Calculated properties

the gas-phase reaction Ru(dmpd)2 → Ru(dmpd) + dmpd, dmpd: 2,4-dimethylpentadienyl
functional: RPBE//PBE0-D3(BJ)
remark: not checked against measurements
ΔH_298K of reaction: 339.7 kJ mol⁻¹

substrate-free HfO<sub>2</sub> film 4 cation layers thick, cut parallel to the (001) plane of the monoclinic P21/c crystal, with 2 H2O taken up on each face per 26 Å² cell
functional: PBEsol on r²SCAN+rVV10 geometries
remark: not checked against measurements
energy above the monoclinic bulk (space group P21/c), with H<sub>2</sub>O referenced to the free molecule at 0 K: -58.0 meV per cation

single Cu atom adsorbed on W(110) precovered with a (2×1) half monolayer of O in threefold hollows
functional: transition-state theory on rev-vdW-DF2 with r²SCAN+rVV10's prefactor
remark: the same calculation in r2SCAN+rVV10 missed its lab check on barriers
site-to-site jump frequency per path along the second-easiest direction at 25 °C: 4.8e-16 s⁻¹
site-to-site jump frequency per path along the second-easiest direction at 100 °C: 1.6e-10 s⁻¹
site-to-site jump frequency per path along the second-easiest direction at 250 °C: 0.00033 s⁻¹
site-to-site jump frequency per path along the second-easiest direction at 400 °C: 1.0 s⁻¹

pair of neutral Li and Ar atoms in vacuum, lowest electronic state found, relative to the separate atoms
functional: scalar-relativistic PBE0
remark: not checked against measurements
energy relative to the separated atoms at R = 1.2 Å: 11.92 eV
energy relative to the separated atoms at R = 1.3 Å: 7.979 eV
energy relative to the separated atoms at R = 1.4 Å: 5.315 eV
energy relative to the separated atoms at R = 1.5 Å: 3.534 eV
energy relative to the separated atoms at R = 1.6 Å: 2.355 eV
energy relative to the separated atoms at R = 1.8 Å: 1.072 eV

gas-phase ion-pair formation e⁻ + ZnCl(hfac) → Zn(hfac)⁺ + Cl⁻ + e⁻, hfac: hexafluoroacetylacetonato
functional: PBE0-D3(BJ)//ωB97X-D3(BJ)
remark: not checked against measurements
thermodynamic threshold energy at 0 K: 8.74 eV

KSn<sub>2</sub> (No. 194), r2SCAN structure
functional: HSE06 + Boltzmann transport with a constant mean free path
remark: the same calculation in r2SCAN missed its lab check
ordinary R<sub>H</sub> (B ∥ a, B → 0, 295 K): -0.052 ×10⁻¹⁰ m³/C
low-field ordinary Hall coeff. (295 K, B ∥ c, n-type negative): -4.35 ×10⁻¹⁰ m³/C
direction-averaged ordinary low-field Hall coefficient R<sub>H</sub> at 295 K (negative for electrons): -1.49 ×10⁻¹⁰ m³/C

amorphous In-Ga mixed oxide with a molar In-to-Ga ratio of 2:1, In atom (bonded to 6 O at 2.14 to 2.55 Å), defect-free, quenched sample 1
functional: r²SCAN with semicore states
remark: such values missed their lab check, which had only other elements; a learned potential made the glass
¹¹⁵In quadrupolar coupling constant C_Q: -167 MHz

interstitial O in loosely packed, low-density amorphous InGaZnO<sub>4</sub> (5.24 g/cm³), at a site where it rests at charge 0 as a peroxide ion, with O bonded to In at 2.18 Å, In at 2.21 Å, and O bonded to Ga at 1.96 Å, In at 2.22 Å, Fermi level at the conduction band minimum, against ½O2
functional: HSE06
remark: a learned potential made the glass; not checked against measurements, and a related check on crystals missed; a single hole may be bound too weakly; one site in one model; a lower form of another sort isn't counted
energy required to form the defect in charge state -1: -0.16 eV

gallium nitride (GaN) (No. 186), substitutional Sb on the N site at the (0001) extrinsic stacking fault, charge 0
functional: PBEsol on r²SCAN geometries
remark: not checked against measurements
E<sub>seg</sub> at the site nearest the fault plane, negative for binding: -0.080 eV
E<sub>seg</sub> at the most stable site near the fault, negative for binding: -0.109 eV

gas-phase dissociative ionization e⁻ + PhNHMe → Ph⁺ + NHMe + 2 e⁻, parent molecule: N-methylaniline
functional: B2GP-PLYP-D3(BJ)//ωB97X-D3(BJ)
remark: this method's mean absolute error is over its lab check's limit
thermodynamic threshold energy at 0 K: 12.43 eV

gas-phase dissociative electron attachment e⁻ + Ti(NEtMe) → Ti + NEtMe⁻
functional: ωB97M-V//ωB97X-D3(BJ)
remark: not checked against measurements; a ground state's spin is unsure
thermodynamic threshold energy at 0 K: 2.09 eV

clean C54-TiSi<sub>2</sub>(001), surface Ti atom (bonded to 8 Si, and to C of the adsorbate; level with the adsorbate-free surface's top heavy atom) beside reacted SiHMe3 (split into C3H9Si (on Si and Ti) and H (on Si and Ti)), coverage 0.64 per nm²
functional: r²SCAN ΔSCF on r²SCAN+rVV10 geometries
remark: its lab check passed, but had no case like this; the thin slab distorts; the surface is metastable, as it has a lower form; its calibration, in a metal, may not carry over; other products may be lower
Ti 2p3/2 XPS peak position on a Fermi-referenced binding-energy scale calibrated with one measured line: 453.94 eV

electron-induced heterolytic dissociation TiF<sub>4</sub>(AsH<sub>3</sub>) → TiF<sub>4</sub>⁻ + AsH<sub>3</sub>⁺ in the gas phase
functional: ωB97M-V//ωB97X-D3(BJ)
remark: not checked against measurements
thermodynamic threshold energy at 0 K: 8.07 eV

amorphous Al<sub>2</sub>O<sub>3</sub> film surface with an areal OH density of 7.2/nm², reaction HfI4 → HfI3* + I*, 1.11 nm² cell, gas at 10 Pa
functional: transition-state theory on optB88-vdW//r²SCAN+rVV10
remark: r2SCAN+rVV10 missed its lab check on sticking probabilities; includes a surface proton's move; one patch of a glass that a learned potential made; other bonds change too; the product can fall back, so it assumes a further step that takes 1 s; the slab has a lower form
log₁₀ of the net reaction rate per surface site (s⁻¹) at 150 °C, side reactions ignored: -1.8
log₁₀ of the net reaction rate per surface site (s⁻¹) at 250 °C, side reactions ignored: -1.5
log₁₀ of the net reaction rate per surface site (s⁻¹) at 350 °C, side reactions ignored: -1.2
log₁₀ of the net reaction rate per surface site (s⁻¹) at 450 °C, side reactions ignored: -1.7

α-MoSi2 (I4/mmm), Y on Mo's site
functional: r2SCAN
remark: not checked against measurements
algebraically smallest eigenvalue of P<sub>ij</sub>, the elastic dipole tensor (positive if the crystal expands): 17.2 eV
intermediate principal elastic dipole component (sign convention: positive = expansive): 17.2 eV
maximum eigenvalue of the elastic dipole tensor P<sub>ij</sub> (positive = expansive): 25.9 eV

gaseous Ga(vinyl), name: vinylgallium
functional: binary-encounter-Bethe (BEB) theory on Hartree-Fock orbitals with an ωB97M-V threshold
remark: not checked against measurements
σ<sub>ion</sub> (total, electron impact, 10 eV): 0.504 Å²
σ<sub>ion</sub> (total, electron impact, 12 eV): 1.26 Å²
σ<sub>ion</sub> (total, electron impact, 15 eV): 2.42 Å²
σ<sub>ion</sub> (total, electron impact, 20 eV): 4.24 Å²
σ<sub>ion</sub> (total, electron impact, 30 eV): 6.59 Å²
σ<sub>ion</sub> (total, electron impact, 50 eV): 8.32 Å²

bixbyite indium(III) oxide (No. 206), In vacancy, C2-symmetric In site, charge -3, no free-carrier scattering
functional: PBEsol (partly with r²SCAN force constants) + T-matrix and Boltzmann transport
remark: the same calculation in r2SCAN missed its lab check on dopants that give free carriers; the defect's scattering is probably a little low; the change in the bonds probably reaches beyond the atoms calculated; a lower structure may have been missed; this charge state may not be the stable one
defect density required to reduce the lattice thermal conductivity by 10% at room temperature: 2.8e+19 cm⁻³
defect density required to reduce the lattice thermal conductivity by 50% at room temperature: 4.5e+20 cm⁻³

surface decomposition of CH<sub>3</sub>N* to CH<sub>2</sub>N* + H* on the Si termination of Mo<sub>3</sub>Si(110)
functional: harmonic transition-state theory on optB88-vdW//rev-vdW-DF2
remark: the same calculation in rev-vdW-DF2 missed its lab check on barriers
log10 of the forward rate coefficient in s⁻¹ at 200 °C: 3.7
log10 of the forward rate coefficient in s⁻¹ at 300 °C: 5.2
log10 of the forward rate coefficient in s⁻¹ at 400 °C: 6.3
log10 of the reverse rate constant in s⁻¹ at 300 °C, per site at unit coverages: 10.0

NH<sub>2</sub>/NH-terminated β-Si<sub>3</sub>N<sub>4</sub>(0001) (6.0 and 6.0 nm⁻², respectively), etch step (*N)SiF3 + HF(g) + NH3(g) → *NH + NH3(g) + SiF4(g) (HF breaking the last Si-N back bond, with NH3 as the proton's relay; once the site has reacted with 2 HF; the site also has a dative bond), 1.50 nm² cell
functional: ωB97M-V//r²SCAN+rVV10
remark: not checked against measurements; the reference surface relaxed to a lower form
combined adsorption energy of the two reactant molecules before reaction (negative = exothermic): -1.16 eV
net reaction energy including product desorption, relative to the separated reactants: -0.51 eV
energy of the adsorbed products relative to the separated reactants, before desorption: -1.87 eV
E<sub>des</sub>,total (both gaseous products): 1.36 eV

reaction Al(iPr-amd)I* → AlI* + iPr-amd* on Al/Ni-terminated NiAl(110), iPr-amd: N,N'-diisopropylacetamidinate
functional: optB88-vdW//rev-vdW-DF2
remark: the same calculation in rev-vdW-DF2 missed its lab check; a bond is so stretched that an adsorbate may be little more than its pieces; the saddle has no imaginary mode on a rigid slab; the barrier may be far too high, as the path may not begin at the reactant's lowest pose; DFT didn't follow the whole path
forward barrier E<sub>a</sub>,fwd, referenced to the adsorbed reactant: 1.01 eV

the gas-phase reaction N2H4 → 2 NH2
functional: rev-vdW-DF2//PBE0-D3(BJ)
remark: not checked against measurements
ΔH_298K of reaction: 286.4 kJ mol⁻¹

the reaction Ru(cod)(CO)3* + O* → Ru(cyclo[CCH2CH2CHCHCH2CH2CH])(CO)3* + OH* on Ru(0001), cod: 1,5-cyclooctadiene
functional: RPBE//rev-vdW-DF2
remark: a ligand is bound by another atom than usual; only an estimate, as no saddle converged
transition-state energy relative to the separately adsorbed reactants: 2.11 eV

initially bare NiSi(010) surface (Pnma, shortest axis b) at an adsorbed H coverage of 10.6 nm⁻², 1.13 nm² cell
functional: RPBE//r²SCAN+rVV10
remark: a rebuilt layer, which a real surface needn't reach; the starting surface has a lower form
E<sub>vac</sub> − E<sub>F</sub>: 4.63 eV
Δφ vs. the unmodified surface: 0.09 eV

amorphous Al2O3 on amorphous SiO2, Al atom (bonded to 4 O at 1.71 to 1.86 Å; 2.3 Å from the defect's centre; 2.8 Å into the amorphous Al2O3 from the interface) at interstitial H (charge +1; 4.0 Å into the amorphous Al2O3 from the interface) in a stack
functional: HSE06 ΔSCF
remark: atoms' shifts narrowly missed their lab check; one small model of the interface; the frozen core made Al's shifts 12% off in test molecules
Al 2p CLS vs. mean BE inside defect-free a-Al<sub>2</sub>O<sub>3</sub>: 1.44 eV

the Σ7 (21-30)[0001] symmetric tilt grain boundary in hcp Zr
functional: r2SCAN
remark: not checked against measurements; r2SCAN puts another bulk phase lower; a lower structure may exist; may depend on the cell's size
ideal fracture energy referenced to plain, relaxed crystal surfaces: 3.12 J/m2

a-SiO<sub>2</sub> with CH<sub>3</sub> bonded to surface Si at 4.1 groups/nm², surface Si atom (bonded to 2 O and C, and to O of the adsorbate; 1.8 Å below the adsorbate-free surface's top heavy atom) beside reacted butanal (turned into C5H11O (with CH3 from the slab, on Si)), coverage 0.69 per nm²
functional: r²SCAN+rVV10
remark: one small patch, and a learned potential made the glass; other products may be lower
shortest Si–O bond length: 1.63 Å
max. Si-O bond distance: 1.64 Å
interatomic distance between bonded Si and C atoms: 1.84 Å
d(Si–O_ads): 1.62 Å

P impurity at the bcc-Mo Σ19(116)[1-10] STGB, one solute atom per 0.61 nm²
functional: RPBE
remark: only its sign in r2SCAN was checked against measurements
free-surface minus interface segregation energy per solute atom (Rice-Wang, negative = embrittling), with the solute at its as-cleaved surface site: -0.53 eV

CaRh<sub>2</sub>Ge<sub>2</sub> (No. 139), (110) top surface, current along [1-10], single crystal with fully diffuse surfaces
functional: r²SCAN + a Boltzmann size-effect model
remark: not checked against measurements; its bulk resistivity comes from a calculation that missed its lab check
thin-film resistivity at 295 K and 5 nm thickness: 35.0 μΩ·cm
thin-film resistivity at 295 K and 10 nm thickness: 26.2 μΩ·cm
thin-film resistivity at 295 K and 20 nm thickness: 21.3 μΩ·cm

a shorted capacitor of polar (Pca21) Hf0.5Zr0.5O2 (001) between CoAl(110) electrodes, 8 cation planes thick, ordered alloy, CsCl-type CoAl strained to fit the film, abrupt single-domain model, polarization counted from cubic fluorite
functional: r²SCAN+rVV10
remark: not checked against measurements; the electrode is strained by up to 6.9%; sensitive to spin
out-of-plane electric field E<sub>film</sub> (negative if opposed to the polarization P): 4.9 MV/cm

gas-phase ion-pair formation e⁻ + In(NHMe)3 → In(NHMe)2⁻ + NHMe⁺ (rearranged) + e⁻
functional: ωB97M-V//ωB97X-D3(BJ)
remark: not checked against measurements
thermodynamic threshold energy at 0 K: 6.73 eV

wurtzite Al<sub>0.583</sub>Sc<sub>0.417</sub>N, 180° domain wall, (10-10) wall plane, the zigzag inversion boundary IDB*, one random arrangement of 216 sites
functional: r²SCAN on r²SCAN+rVV10 geometries
remark: not checked against measurements
σ<sub>DW</sub>: 161 mJ/m²
mean domain-wall motion barrier (rigid planar wall, one step): 237 mJ/m²

pair of neutral Hf and Os atoms in vacuum, lowest electronic state found, head-on collision, by centre-of-mass energy
functional: scalar-relativistic ωB97M-V
remark: not checked against measurements
closest-approach distance at 300 eV: 0.976 Å
closest-approach distance at 1000 eV: 0.756 Å
closest-approach distance at 3000 eV: 0.577 Å